First-principles data

[DFT (PBE)] ordered AlAs₀.₅Sb₀.₅ (space group C222, orthorhombic), -1.5% [100] uniaxial strain: mean atomic volume = 26.7 Å^3/atom